Computed values

The band of the skeletal bend at CH bonded to two C and Ru (mixed with the antisymmetric Ru-C stretch of CH bonded to two C and Ru; the lower in wavenumber of 2 such; one mode per cell) at the reacting site before the step O-Ru(EtCp)* + N2H4 → O-Ru(NHNH2)* + EtCpH (earlier: Ru(EtCp)(dmpd) binds at O-H and loses dmpd as Hdmpd; dmpd = 2,4-dimethylpentadienyl) on OH-terminated α-cristobalite SiO2(101) with 4.9 single Si-OH groups per nm² (supercell cross-section 1.6 nm²) was studied in PBEsol (remark: not checked against measurements; another conformer than in r2SCAN+rVV10), where its infrared intensity (per cell, field normal to the surface) equals 3.5 km/mol.